Calculated properties

crystal & symmetry & method & remark & mixing energy relative to Cu and Co in the Fm$\bar{3}$m structure [meV atom⁻¹] \\
\hline
CuCo & #123 & PBE & doubtful: the cell and its end members may not have kept one structure & 163.9 \\